Simulation summary

Within revPBE+D3, cubic V (#229) is found to have a longitudinal sound speed of 6.24 km s⁻¹, a S-wave velocity V_S of 2.51 km s⁻¹ and a characteristic Debye temperature Θ of 356 K. Measurements on V (Im-3m) find a longitudinal speed of sound of 6 km/s (polycrystal, 293 K), a transverse speed of sound of 2774 m/s (293 K) and a Debye temperature of 380 K (calorimetric, low-temperature limit).